First-principles data

formula, symmetry, system, functional, remark, result
pseudomorphic Ru on Cu(100), -, 1 monolayer, r²SCAN+rVV10, -, work function 5.40 eV; shortest distance from the first layer to substrate Cu 2.64 Å; Bader charge per atom of the first layer -0.07 e; magnitude of the top layer's Hirshfeld spin moment per atom 0.00 μB; top layer's d-band centre relative to the Fermi level -1.62 eV
oxygen interstitial (O_i) in amorphous In2O3, -, "site optimized at q = 0 to a peroxide unit, with In neighbors 2.22, 2.28 and 2.34 Å from one O and 2.15 and 2.51 Å from the other", DFT-HSE06, "a learned potential made the glass; not checked against measurements, and a related check on crystals missed; one site in one model", transition level above valence band (0/-2) 1.58 eV
nickel monoaluminide, Pm-3m, "freestanding (111) thin film (t = 0.74 nm), 9-atomic-layer slab, Al termination on both surfaces, ordered F overlayer adsorbed on the upper one at a coverage of 7.1 atoms/nm², 300 K, current ∥ [1-21]", PBEsol on rescaled r²SCAN geometries, not checked against measurements, ballistic conductance per width 8.99 G₀/nm; ballistic conductance per cross-sectional area 0.937 ×10¹⁵ S/m²; ratio to the bulk's ballistic conductance per area 0.893; ratio to the bulk's conductivity (at the same constant relaxation time) 0.814; ratio to the clean film's ballistic conductance (along the same crystal direction) 0.945
an isolated pair of neutral In and Bi atoms, -, "lowest electronic state found, positive if the Bi end is positive", scalar-relativistic r²SCAN, -, dipole moment (0.9 Å apart) -1.86 D; dipole moment (1 Å apart) -0.95 D; dipole moment (1.1 Å apart) 0.07 D; dipole moment (1.2 Å apart) 0.17 D; dipole moment (1.3 Å apart) -0.01 D; dipole moment (1.4 Å apart) -0.27 D
a-GaZnO (Ga:Zn = 2:1), -, "O atom (bonded to 2 Ga and 1 Zn; 2.84 Å from the defect) at an O vacancy (charge +2; the missing O was bonded to 3 Ga; nearest metals Ga at 2.2 Å, Ga at 2.2 Å, Ga at 2.8 Å, Ga at 3.3 Å and Zn at 3.4 Å)", DFT-r2SCAN, such values missed their lab check; a learned potential made the glass; includes a lasting rearrangement of the glass, quadrupole coupling C_Q of ¹⁷O 5.67 MHz; field-gradient asymmetry η 0.89
OH-terminated amorphous Al2O3 (7.2 OH nm⁻²), -, "reaction O-H* + MoO2Cl2 → O-MoO2Cl* + HCl at a full inhibitor layer of HCOOH (bound by HCOOH + OH* → CHO2* + H2O; 4.5 per nm²), less one molecule per cell,, cell footprint 1.11 nm²", r²SCAN+rVV10, an unconfirmed saddle; one patch of a glass that a learned potential made; the slab has a lower form, Bader charge of the reacting O atom at the transition state -1.44 e; Bader charge of the reacting H atom at the transition state 0.57 e; Bader charge of the reacting Mo atom at the transition state 2.60 e; Bader charge of the reacting Cl atom at the transition state -0.69 e
amorphous form of Ga2O3, -, "O atom (bonded to 3 Ga; 3.56 Å from the defect) at interstitial H (charge +1; as a hydroxyl; nearest metals Ga at 2.3 Å, Ga at 2.3 Å, Ga at 2.8 Å, Ga at 2.8 Å and Ga at 3.2 Å)", LAK on r²SCAN geometries, such values missed their lab check; a learned potential made the glass, quadrupole coupling C_Q of ¹⁷O 4.79 MHz
amorphous HfSiO4 network, -, one N2 molecule, transition-state theory on rev-vdW-DF2 on r²SCAN+rVV10 geometries, "not checked against measurements; a learned potential made the glass; uncertain by an order of magnitude or more; a real film may be far more permeable; in some cells what the saddle joins is unconfirmed, or the top is approximate, as no saddle converged", "log10 of the permeability in mol/(m s Pa) (dilute gas, 25 °C, median over 5 cells) -48.8; log10 of the permeability in mol/(m s Pa) (dilute gas, 200 °C, median over 5 cells) -36.4; log10 of the permeability in mol/(m s Pa) (dilute gas, 400 °C, median over 5 cells) -29.9; log10 of the permeability in mol/(m s Pa) (dilute gas, 900 °C, median over 5 cells) -23.3"